Computed values

GeBiInTe4, nanosheet, ε_biax = -1% in plane; PBE0; calculated bandgap 1.34 eV
TiTaCo6 [P4/mmm], -1.5% uniaxial strain along [100]; SevenNet-0 (machine-learned potential); E(ε) − E(0) 0.703 meV atom⁻¹; σ_uniaxial (tensile > 0) -1.224 GPa
BiRuFe2O6 [R3]; PET-OMat-S (machine-learned potential) (remark: not the ground state); single-crystal elastic constant C44 46.22 GPa
MoSnO4 [Cmmm]; r²SCAN; magnetization M 0.00 μB per atom
NiAl2 [Immm], sheared by +1.2% between the [010] and [001] axes; PBE; electronic DOS in a window of about ±0.2 eV centered on the Fermi energy 0.267 states/eV per atom; average Fermi velocity 7.704 10⁵ m/s; E(ε) − E(0) 0.654 meV atom⁻¹; τ_shear 1.296 GPa
carbon [R-3m], starting from R-3m structure 2; GFN1-xTB (tight binding); calculated bandgap 0.00 eV; vs measured: C (phase not stated): band gap 5.5 eV (293 K, insulating carbon)
ordered Hf0.5Zr0.25Ti0.25O2 [C222], +1.5% equibiaxial strain in (001); PET-MAD-S 1.6+D3(BJ) (machine-learned potential); wavenumber of the lowest-lying optical phonon at the Brillouin zone centre (negative if imaginary) 91.22 cm^-1
ordered CuIn0.5Ga0.5O2 [P-3m1]; r²SCAN; calculated Eg^dir 1.479 eV